Computed values

## vanadium monoselenide (VSe) (space group #194)
r2SCAN, Reuss's bound at 300 K results
Reuss bulk modulus KR at 300 K (r2SCAN): 80.3 GPa

## Al31W (space group #221)
DFT-r2SCAN results
formation energy from the elements: -0.01 eV per atom

## Ru2BeGe (space group Fm-3m), (110) surface
the study of adsorption in the RPA (on RPBE's orbitals and structures) results
RPA energy of atop CO relative to its most stable non-atop site: -0.10 eV

## rocksalt lanthanum monoselenide (space group #225)
r2SCAN+rVV10 results
density ρ: 6.44 g/cm³
E_coh: 5.74 eV per atom
density of states at the Fermi level: 0.619 per eV per atom
observed: cohesive energy = 1062 kJ/mol (extrapolated to 0 K from high temperature, Knudsen effusion mass spectrometry)

## tricalcium silicate (Ca3SiO5) (space group #186)
DD-r2SCANH results
DD-r2SCANH minimum direct gap minus fundamental gap: 0.00 eV

## half-Heusler IrSbZr
DFT-r2SCAN results
lowest energy change on exchanging the positions of two dissimilar atoms: 4.34 eV

## FeNiPt2 (space group #123), (110) surface plane
DFT-r2SCAN results
E_surf: 2.32 J/m²

## BiSbSe3 (space group R3m)
HSE06+D3 results
calculated Eg (direct): 0.30 eV
bandgap calculated with spin–orbit coupling (SOC): 0.19 eV
density ρ: 7.16 g/cm³
energy above the convex hull of competing phases: 14 meV atom⁻¹

## AuGa24B7N32 (space group P1)
DFT-r2SCAN results
G: 111 GPa
Young's modulus: 281 GPa

## AlB2-type yttrium disilicide, dilute Sb impurity
DFT-r2SCAN results
enthalpy of dissolution per Sb atom: 1.08 eV
solution enthalpy ΔH_sol of Sb at the solid solubility limit: 1.95 eV
ΔV per Sb atom: 22.0 Å3
excess of the dissolution enthalpy at saturation over its element-referenced value: 0.87 eV

## S16VW7 (space group #187)
HSE06+D3 results
maximum atomic magnetic moment μ_max: 0.32 μB
Js: 0.01 T

## Ge2IrLa2 (space group #12), (20-1) surface plane
DFT-r2SCAN results
E_surf: 0.63 J/m²

## Mn2Ni (space group #71)
r2SCAN+rVV10 results
calculated band gap: 0.00 eV

## strontium trisulfide (SrS3) (space group #113)
DFT-r2SCAN results
V/N: 22.6 Å³ per atom

## Hg8In3K3 (space group #71), (130) surface plane
r2SCAN+rVV10 results
E_surf: 0.51 J/m²

## PdCu4 (space group P42/m), (122) surface
DFT-r2SCAN results
electron work function: 4.84 eV

## In2Rb3Sb3 (space group #63)
r2SCAN+rVV10 results
total magnetic moment per atom: 0.00 μB per atom

## HfNTa2 (space group #129), (001) surface plane
PET-MAD, on structures that it relaxed and DFT didn't results
remark: on (001), next to Hf and N
energy barrier for dissociating gaseous H2 on the surface from a machine learning force field (MLFF), with structures optimised by the same model: 0.65 eV
H2 dissociation TS energy from a machine-learning potential on structures it optimized: 0.65 eV
co-adsorption energy of neighbouring H2 fragments from a machine-learning interatomic potential at its own optimised geometries: 0.49 eV

## CaPb3Te4 (space group #65)
DFT-r2SCAN results
calculated band gap: 1.26 eV

## BeMg15Nb32O96 (space group #5)
DFT-r2SCAN results
total magnetic moment per atom: 0.00 μB per atom

## Hf5Hg3 (space group #140), (001) surface plane
DFT-r2SCAN results
E_surf: 1.57 J/m²

## Ge3Pt9Tb2 (space group #15), (010) surface plane
DFT-r2SCAN results
electron work function: 4.35 eV

## CsRbSe (space group P4/nmm)
r2SCAN+rVV10 results
G: 6 GPa
Young's modulus: 17 GPa

## N2PtTi3 (space group #194)
DFT-r2SCAN results
bulk modulus B0: 246 GPa